DFT results

Task: estimate the DFT (PBEsol) result for the band of the umbrella of CH3 bonded to O (3 modes per cell) at the reacting site after the step O-H* + Si(nPr)(OMe)3 → O-Si(OMe)3* + C3H8 on α-cristobalite SiO2(101) with 4.9 single silanols per nm² (1.6 nm² cell) (remark: not checked against measurements; the product may have lower forms; rough, from few k-points).
Answer: total in-plane IR intensity per cell (both components added) 3.1 km/mol

Task: estimate the rev-vdW-DF2 result for the band of the rock of CH3 bonded to Si (the highest in wavenumber of 3 such; 3 modes per cell) at the reacting site before the step SiMe3* → SiMe2* + Me* (earlier: SiMe3(NMe2) dissociates at its bond to NMe2) on clean Ir(111) surface (simulation cell of 1.0 nm²) (remark: not checked against measurements).
Answer: IR intensity per cell with the field normal to the surface 44 km/mol